Simulation summary

With DFT (r2SCAN), we obtain for Sc2BO [Cmcm] a formation energy from the elements of -1.9 eV atom⁻¹.